Computed values

α-cristobalite SiO2(101) surface with 4.9 single silanol groups per nm², Si atom (in C4H12NOSi; bonded to H, O and N, and to O of the surface) of the adsorbed product of the step O-SiH2(NEt2)* + N2O → O-SiH(NEt2)(OH)* + N2 (earlier: SiH2(NEt2)2 binds at O-H and loses NEt2 as HNEt2), adsorbed at a surface density of 0.61 × 10¹⁴ per cm²
functional: r²SCAN+rVV10
remark: the product may have lower forms
bond length Si-H: 1.48 Å
bond length Si-O: 1.64 Å
bond length Si-N: 1.72 Å
bond length Si-O (to the surface): 1.62 Å
height above the adsorbate-free surface's top heavy atom: 1.4 Å

OH- and H-passivated Si(100)-2×1 (one of each per dimer, OH lining one side of the row and H the other), surface Si atom (bonded to H and 2 Si, and to Cl of the adsorbate; 1.5 Å below the adsorbate-free surface's top heavy atom) beside reacted Cl2 (split into 2 × Cl (on Si)), adsorbed at a surface density of 0.85 × 10¹⁴ per cm²
functional: r²SCAN+rVV10
remark: other products may be lower
bond length Si-H: 1.49 Å
bond length Si-Si: 2.35 Å
bond length Si-Cl (to the adsorbate): 2.09 Å